Ni$_{5}$Co$_{4}$Ti (Cmmm) / r2SCAN (remark: the magnetic order is undecided) / maximum on-site magnetic moment: 2.03 μB / magnetization: 0.96 T / abs(P(E$_{F}$)): 41 % / energy by which FM order is favored over the best competing order: 1.9 meV per magnetic atom
Tl2Al(BO3)3 (C2/c) / r2SCAN+rVV10 / formation enthalpy: -2.2 eV per atom
SnCo$_{2}$Th (Fm$\bar{3}$m) / r2SCAN / formation enthalpy: -0.2 eV per atom
CrSeS (110) surface (Imma) / r2SCAN / γ$_{surf}$: 0.4 J/m²
GdGaAl34N36 (P3m1) / r2SCAN / formation enthalpy: -1.6 eV per atom
CdMg$_{2}$Sb$_{2}$ (Ibca), temperature: 300, doping: 20 / a constant relaxation time in r2SCAN with spin-orbit coupling / thermopower at 300 K for electron doping of 10²⁰ cm⁻³ within the constant scattering time approximation: -61 μV K⁻¹ / constant-relaxation-time thermoelectric power for 10²⁰ holes/cm³ at 300 K: 110 μV K⁻¹
SnAl$_{3}$Ir$_{4}$K (001) surface (P4/nmm) / r2SCAN+rVV10 / γ$_{surf}$: 0.2 J/m²
Co9Ga8Sb2 (P-1), (-212) surface / r2SCAN / work function: 4.5 eV
CsCdBr3 (Pm-3m) / r2SCAN / ρ: 4.74 g/cc / cohesive energy (E$_{coh}$): 2.62 eV per atom [experiment: CsCdBr3 (hexagonal, P63/mmc): density 4.77 g/cm³]
Ca$_{3}$GeO$_{5}$ (P4/ncc), start: r²SCAN / G₀W₀@r2SCAN / smallest direct quasiparticle gap from G0W0 on top of r2SCAN: 5.75 eV / offset of the smallest direct gap above the band gap in G0W0 starting from r2SCAN: 0.00 eV
AlCoCaSrO$_{5}$ (P2$_{1}$2$_{1}$2$_{1}$) / r2SCAN / ρ: 4.34 g/cc / cohesive energy (E$_{coh}$): 5.63 eV per atom
ScBaKPoO$_{6}$ (P4/nmm) / r2SCAN / magnetic moment: 0.0 μB/atom